Computed values

Ti2Te2P (#166), isolated sheet, 1-layer-thick film / DFT-LDA / DOS within ~0.2 eV of EF: 0.529 states/eV per atom
CsCl-type LiHg (Pm-3m), (110) surface, 9.2 Å film / DFT-LDA / DOS within ~0.2 eV of EF: 0.376 states/eV per atom
intermetallic Co3Fe (#221), (111)-oriented surface, 4.0 Å thick film / GGA-PBE / DOS within ~0.2 eV of EF: 1.353 states/eV per atom / spin polarisation in the vicinity of the Fermi level: -72.62 % / largest atomic spin magnetic moment: 2.686 μ_B
titanium ruthenium oxide (TiRuO4) (#65), (010)-oriented surface, 13.3 Å thick film / GGA-PBE / DOS within ~0.2 eV of EF: 0.511 states/eV per atom / spin polarisation in the vicinity of the Fermi level: -19.30 % / largest atomic spin magnetic moment: 0.910 μ_B